First-principles data

BEEF-vdW run on V3PtN (space group C2/m), (110) surface, 10.6 Å film (remark: doubtful: it includes the strain energy of another functional's geometry) finished: γ_surf = 2.57 J m-2